Calculated properties

Calculations on an O atom (bonded to 2 In and 1 Zn; to 3 In and 1 Zn without the defect; 2.91 Å from the defect) at an O vacancy holding two H (charge 0; as two H on metals; the missing O was bonded to 3 In; nearest metals In at 1.9 Å, In at 2.3 Å, In at 2.4 Å, Zn at 3.2 Å and Zn at 3.3 Å) in amorphous InZnO_x (In/Zn = 1/1) with LAK on r2SCAN geometries (remark: such values missed their lab check; a learned potential made the glass; includes a lasting rearrangement of the glass) yield a ¹⁷O NMR quadrupolar coupling parameter C_Q of 1.37 MHz.